Simulation summary

## monoclinic NiTi2Te4 (space group #12)
r2SCAN+rVV10 results
heat of formation: -0.66 eV per atom

## monoclinic ScBeAlC2 (space group #11)
r2SCAN meta-GGA results
heat of formation: -0.50 eV per atom

## Sr3Sn4Se7 (space group P21/c)
r2SCAN+rVV10 results
heat of formation: -1.28 eV per atom

## monoclinic SrSn3S4 (space group #4)
r2SCAN+rVV10 results
heat of formation: -1.01 eV per atom